r2SCAN with spin–orbit coupling predicts that electrons in C4H6ClLiN2 (space group Pca21) (remark: The electrons are so heavy that they may hop rather than move in bands, which the calculation assumes) has a thermopower S with 1e+18 carriers/cm³ at 300 K of -639 μV/K, a thermopower S with 1e+19 carriers/cm³ at 300 K of -441 μV/K, a thermopower S with 1e+20 carriers/cm³ at 300 K of -248 μV/K and a thermopower S with 1e+21 carriers/cm³ at 300 K of -93 μV/K.
r2SCAN with spin–orbit coupling predicts that holes in the valence band of monoclinic Cd(OH)2 (space group Cm) has a thermopower S with 1e+18 carriers/cm³ at 300 K of 772 μV/K, a thermopower S with 1e+19 carriers/cm³ at 300 K of 574 μV/K, a thermopower S with 1e+20 carriers/cm³ at 300 K of 378 μV/K and a thermopower S with 1e+21 carriers/cm³ at 300 K of 195 μV/K.
HSE06 with spin–orbit coupling predicts that holes in the valence band of HP-KB3O5 (remark: The holes are so heavy that they may hop rather than move in bands, which the calculation assumes) has a thermopower S with 1e+18 carriers/cm³ at 300 K of 700 μV/K, a thermopower S with 1e+19 carriers/cm³ at 300 K of 501 μV/K, a thermopower S with 1e+20 carriers/cm³ at 300 K of 305 μV/K and a thermopower S with 1e+21 carriers/cm³ at 300 K of 120 μV/K.
HSE06 with spin–orbit coupling gives holes in the valence band of rhombohedral K3(B12H12)Br (space group R-3m) a thermopower S with 1e+18 carriers/cm³ at 300 K of 719 μV/K, a thermopower S with 1e+19 carriers/cm³ at 300 K of 520 μV/K, a thermopower S with 1e+20 carriers/cm³ at 300 K of 323 μV/K and a thermopower S with 1e+21 carriers/cm³ at 300 K of 127 μV/K.
HSE06 with spin–orbit coupling predicts that holes in the valence band of monoclinic InSb2S4F (space group C2/m) has a thermopower S with 1e+18 carriers/cm³ at 300 K of 595 μV/K, a thermopower S with 1e+19 carriers/cm³ at 300 K of 397 μV/K, a thermopower S with 1e+20 carriers/cm³ at 300 K of 203 μV/K and a thermopower S with 1e+21 carriers/cm³ at 300 K of 42 μV/K.
r2SCAN with spin–orbit coupling gives electrons as charge carriers in tetragonal BeP2 (space group P4_12_12) a thermopower S with 1e+18 carriers/cm³ at 300 K of -556 μV/K, a thermopower S with 1e+19 carriers/cm³ at 300 K of -358 μV/K, a thermopower S with 1e+20 carriers/cm³ at 300 K of -165 μV/K and a thermopower S with 1e+21 carriers/cm³ at 300 K of -39 μV/K.
r2SCAN with spin–orbit coupling gives holes in the valence band of orthorhombic Sr2MgSbAs (space group Cmc2_1) a thermopower S with 1e+18 carriers/cm³ at 300 K of 462 μV/K, a thermopower S with 1e+19 carriers/cm³ at 300 K of 270 μV/K, a thermopower S with 1e+20 carriers/cm³ at 300 K of 118 μV/K and a thermopower S with 1e+21 carriers/cm³ at 300 K of 32 μV/K.
HSE06 with spin–orbit coupling predicts that electrons in Cs3(NH3)4F3 (space group I-43d) has a thermopower S with 1e+18 carriers/cm³ at 300 K of -388 μV/K, a thermopower S with 1e+19 carriers/cm³ at 300 K of -198 μV/K and a thermopower S with 1e+20 carriers/cm³ at 300 K of -61 μV/K.
HSE06 with spin–orbit coupling gives holes in the valence band of triclinic Sr3Al3N5 (space group P-1) a thermopower S with 1e+18 carriers/cm³ at 300 K of 682 μV/K, a thermopower S with 1e+19 carriers/cm³ at 300 K of 484 μV/K, a thermopower S with 1e+20 carriers/cm³ at 300 K of 286 μV/K and a thermopower S with 1e+21 carriers/cm³ at 300 K of 93 μV/K.
HSE06 with spin–orbit coupling gives electrons in In6Se7 (space group P21/m) a thermopower S with 1e+18 carriers/cm³ at 300 K of -334 μV/K, a thermopower S with 1e+19 carriers/cm³ at 300 K of -155 μV/K, a thermopower S with 1e+20 carriers/cm³ at 300 K of -78 μV/K and a thermopower S with 1e+21 carriers/cm³ at 300 K of -24 μV/K.
r2SCAN with spin–orbit coupling predicts that electrons as charge carriers in trigonal Ba3SrNb2O9 (space group P-3m1) has a thermopower S with 1e+18 carriers/cm³ at 300 K of -665 μV/K, a thermopower S with 1e+19 carriers/cm³ at 300 K of -469 μV/K, a thermopower S with 1e+20 carriers/cm³ at 300 K of -280 μV/K and a thermopower S with 1e+21 carriers/cm³ at 300 K of -104 μV/K.
r2SCAN with spin–orbit coupling predicts that electrons in LiAuF4 (space group C2/c) has a thermopower S with 1e+18 carriers/cm³ at 300 K of -771 μV/K, a thermopower S with 1e+19 carriers/cm³ at 300 K of -573 μV/K, a thermopower S with 1e+20 carriers/cm³ at 300 K of -379 μV/K and a thermopower S with 1e+21 carriers/cm³ at 300 K of -201 μV/K.
r2SCAN with spin–orbit coupling gives electrons as charge carriers in monoclinic Ca2Si5N8 (space group Cc) a thermopower S with 1e+18 carriers/cm³ at 300 K of -422 μV/K, a thermopower S with 1e+19 carriers/cm³ at 300 K of -230 μV/K, a thermopower S with 1e+20 carriers/cm³ at 300 K of -79 μV/K and a thermopower S with 1e+21 carriers/cm³ at 300 K of -14 μV/K.
HSE06 with spin–orbit coupling gives electrons as charge carriers in monoclinic Li4(OH)3Br (space group P2_1/m) a thermopower S with 1e+18 carriers/cm³ at 300 K of -416 μV/K, a thermopower S with 1e+19 carriers/cm³ at 300 K of -224 μV/K and a thermopower S with 1e+20 carriers/cm³ at 300 K of -75 μV/K.
HSE06 with spin–orbit coupling gives electrons in BaIn2(P2O7)2 (space group C2/c) a thermopower S with 1e+18 carriers/cm³ at 300 K of -404 μV/K, a thermopower S with 1e+19 carriers/cm³ at 300 K of -213 μV/K and a thermopower S with 1e+20 carriers/cm³ at 300 K of -68 μV/K.
HSE06 with spin–orbit coupling predicts that holes in the valence band of monetite (CaHPO4) (space group P1) (remark: The holes are so heavy that they may hop rather than move in bands, which the calculation assumes) has a thermopower S with 1e+18 carriers/cm³ at 300 K of 751 μV/K, a thermopower S with 1e+19 carriers/cm³ at 300 K of 552 μV/K, a thermopower S with 1e+20 carriers/cm³ at 300 K of 353 μV/K and a thermopower S with 1e+21 carriers/cm³ at 300 K of 147 μV/K.